Calculated properties

Within r²SCAN+rVV10, Ni4Sc5Mg(110) surface in P4/mmm (t_film = 8.9 Å) is found to have a surface energy σ of 1.5 J/m2.
Within PET-OMat-S (machine-learned potential), the (110) surface of Pb4SnSeTe4 in I4mm (9.5 Å film) is found to have a surface energy σ of 0.2 J/m2.
Within r2SCAN, the (100) surface of Sr4Au2N in I4/mmm (5.1 Å film) is found to have a surface energy σ of 0.5 J/m2.
Sn6CuAu5(10-10) surface in P-31m (t_film = 6.4 Å) was studied in HSE06 (remark: doubtful: it includes the strain energy of another functional's geometry), where its surface energy σ equals 0.7 J/m2.
Within MACE-MPA-0 (machine-learned potential), NiPd5(10-10) surface in R32 (t_film = 6.7 Å) is found to have a surface energy σ of 1.6 J/m2.
Within PET-MAD-S 1.6 (machine-learned potential), AlRh2Ti(100) surface in I4/mmm (t_film = 4.1 Å) is found to have a surface energy σ of 2.1 J/m2.
WK3S4(001) surface in I-43m (t_film = 11.4 Å) was studied in HSE06 (remark: doubtful: it includes the strain energy of another functional's geometry), where its surface energy σ equals 0.2 J/m2.
Within BEEF-vdW, Sn2GaIn6(100) surface in C2/m (t_film = 6.2 Å) (remark: doubtful: it includes the strain energy of another functional's geometry) is found to have a surface energy σ of 0.3 J/m2.
AlNaSe2(001) surface in C2/m (t_film = 5.6 Å) was studied in PBEsol, where its surface energy σ equals 0.5 J/m2.
Within PBEsol+D3(BJ), the (100) surface of AgPb2ClBr4 in C2/m (17.8 Å film) (remark: doubtful: it includes the strain energy of another functional's geometry) is found to have a surface energy σ of 0.6 J/m2.
AlFe2W(110) surface in P4/mmm (t_film = 12.1 Å) was studied in PBEsol, where its surface energy σ equals 2.8 J/m2.
Ag8Y(110) surface in I4/mmm (t_film = 12.4 Å) was studied in r²SCAN+D3(BJ) (remark: doubtful: it includes the strain energy of another functional's geometry), where its surface energy σ equals 1.3 J/m2.
Within r2SCAN, RuWV4(100) surface in Cmmm (t_film = 8.4 Å) is found to have a surface energy σ of 3.1 J/m2.
The (010) surface of Zr2AlSi2 in C2/c (10.4 Å film) was studied in r2SCAN, where its surface energy σ equals 1.7 J/m2.
Within HSE06, GaCu2RuSc4(10-10) surface in R-3m (t_film = 6.6 Å) (remark: doubtful: it includes the strain energy of another functional's geometry) is found to have a surface energy σ of 1.7 J/m2.
The (100) surface of Ti2IrGe2 in C2/m (8.7 Å film) was studied in PET-OMat-S (machine-learned potential), where its surface energy σ equals 1.5 J/m2.
The (001) surface of HfZr2Ti2N5 in Immm (15.6 Å film) was studied in PET-OMat-S (machine-learned potential), where its surface energy σ equals 2.2 J/m2.
ordered Ta0.25Nb0.75Ru(110) surface in P4/mmm (t_film = 6.4 Å) was studied in HSE12s (remark: doubtful: it includes the strain energy of another functional's geometry), where its surface energy σ equals 2.6 J/m2.
The (100) surface of YScGa in Pnma (7.6 Å film) was studied in HSE06 (remark: doubtful: it includes the strain energy of another functional's geometry), where its surface energy σ equals 1.3 J/m2.
Within HISS, Ni3GeSe4(100) surface in I-42m (t_film = 5.4 Å) (remark: doubtful: it includes the strain energy of another functional's geometry) is found to have a surface energy σ of 0.3 J/m2.
NiNaO2(100) surface in Pmmn (t_film = 11.2 Å) was studied in mBEEF (remark: doubtful: it includes the strain energy of another functional's geometry), where its surface energy σ equals 1.6 J/m2.
Within PBEsol, the (110) surface of In2PAs in Pmn21 (8.2 Å film) is found to have a surface energy σ of 0.8 J/m2.
Mg2Sr3(101) surface in P4/mmm (t_film = 12.3 Å) was studied in AM05, where its surface energy σ equals 0.7 J/m2.
Within r²SCAN+rVV10, Ni5Pt6P(001) surface in Immm (t_film = 5.7 Å) (remark: doubtful: it includes the strain energy of another functional's geometry) is found to have a surface energy σ of 2.6 J/m2.
Ta8Ti(100) surface in I4/mmm (t_film = 19.6 Å) was studied in PBEsol, where its surface energy σ equals 2.8 J/m2.
Within PET-OMAD-S (machine-learned potential), InAuLa(010) surface in Pnma (t_film = 9.6 Å) is found to have a surface energy σ of 0.9 J/m2.
Within PET-OMat-S (machine-learned potential), Sn6Rh4La(001) surface in I-42m (t_film = 14.4 Å) is found to have a surface energy σ of 0.9 J/m2.
Within HSE06, In2AgCa3(110) surface in P4/mmm (t_film = 7.8 Å) (remark: doubtful: it includes the strain energy of another functional's geometry) is found to have a surface energy σ of 0.6 J/m2.
Within HSE06, the (001) surface of Rb2TiBr4I2 in C2/m (12.4 Å film) is found to have a surface energy σ of 0.0 J/m2.
PtLi2O3(010) surface in C2/m (t_film = 9.0 Å) was studied in r2SCAN, where its surface energy σ equals 3.1 J/m2.
InLa2(010) surface in Pnma (t_film = 5.5 Å) was studied in PBEsol, where its surface energy σ equals 0.8 J/m2.
Within r²SCAN+SOC, In2PtIrMg4(11-20) surface in P-6m2 (t_film = 11.5 Å) (remark: doubtful: it includes the strain energy of another functional's geometry) is found to have a surface energy σ of 1.1 J/m2.